Simulation summary

With HSE06, we obtain for In2Al2AsSb3 [Pm] a calculated widest gap near the Fermi level of 0.412 eV and a calculated gap between filled and empty levels of 0.412 eV.